* N impurity at the coincidence-matched Ru(0001)/bilayer-graphene heterointerface, substituting on the most compressed Ru site, one solute atom per 0.82 nm², matched at 13:16 surface cells, rotated by 13.9°, graphene strained by -1% and -1%: r2SCAN+rVV10 (remark: not checked against measurements; an idealized interface, with no sites tried inside the graphene) segregation energy relative to an interstitial site in bulk Ru (negative = favorable segregation) -0.29 eV
* C at the [1-100](11-23) STGB in hcp Ru (tilt axis [1-100], boundary plane (11-23)), 1 solute atom per 0.83 nm²: RPBE (remark: the same calculation in r2SCAN missed its lab check) ΔE_seg for the lowest-energy segregation site, bulk Ru interstitial reference (negative = attractive) -1.07 eV
* oxygen segregated at the Ru(0001)∥TiN(001) coincidence interface, substituting on the most compressed Ru site, one solute atom per 1.01 nm², matched at 16:11 surface cells, rotated by 4.3°, TiN strained by 3.1% and -0.2%: r²SCAN (remark: not checked against measurements; an idealized interface, with no sites tried inside the TiN) segregation energy relative to an interstitial site in bulk Ru (negative = favorable segregation) -0.84 eV
* N solute at the coincidence interface between Ru(0001) and Ti(0001), areal solute density 1/1.01 nm⁻², commensurate 16:13 surface cells, θ = 13.9°, ε(Ti) = 2.2%, 2.2%: RPBE (remark: not checked against measurements; an idealized interface, with no sites tried inside the Ti) ΔE_seg for the lowest-energy segregation site, bulk Ru interstitial reference (negative = attractive) -3.58 eV
* H at the coincidence-site interface formed by Ru(0001) and wurtzite-type AlN(000-1) with N termination, solute coverage 1 atom per 0.76 nm², 4:3 coincidence cell, 30° rotation, AlN strained 0.5% and 0.5%: RPBE (remark: not checked against measurements; an idealized interface, with no sites tried inside the AlN) ΔE_seg for the lowest-energy segregation site, bulk Ru interstitial reference (negative = attractive) -0.02 eV
* oxygen at the coincidence-lattice interface between Ru(0001) and the N-terminated (0001) face of WC-type TaN, substituting on the most compressed Ru site, one solute atom per 1.01 nm², matched at 16:13 surface cells, rotated by 13.9°, TaN strained by 2.2% and 2.2%: r²SCAN (remark: not checked against measurements; an idealized interface, with no sites tried inside the TaN) segregation energy relative to an interstitial site in bulk Ru (negative = favorable segregation) -1.61 eV
* nitrogen at the coincidence interface joining Ru(0001) to β-Si3N4(0001), substitutional solute on the Ru sublattice at 0.2 Å from the interfacial plane, 1.58 nm² per solute, 25:3 supercell matching, rotation 30°, in-plane strain in Si3N4 of 2.6% and 2.6%: r²SCAN (remark: not checked against measurements; an idealized interface, with no sites tried inside the Si3N4; the solute relaxes over 1 Å off that site) segregation energy relative to an interstitial site in bulk Ru (negative = favorable segregation) -0.99 eV
* N at the coincidence interface of Ru(0001) with O-terminated α-quartz SiO2(0001), one solute atom per 0.82 nm², matched at 13:4 surface cells, rotated by 13.9°, SiO2 strained by -0.9% and -0.9%: GGA-PBEsol (remark: not checked against measurements; an idealized interface, with no sites tried inside the SiO2) ΔE_seg for the lowest-energy segregation site, bulk Ru interstitial reference (negative = attractive) -1.95 eV
* B at the coincidence interface of Ru(0001) with Al-terminated α-Al2O3(0001), substitutional solute on the Ru sublattice at 2.5 Å from the interfacial plane, 0.76 nm² per solute, 3:1 supercell matching, rotation 30°, in-plane strain in Al2O3 of -1.6% and -1.6%: r²SCAN (remark: not checked against measurements; an idealized interface, with no sites tried inside the Al2O3; the cell's two interfaces act on each other across the thin layer; a lower structure may exist) segregation energy relative to an interstitial site in bulk Ru (negative = favorable segregation) 0.85 eV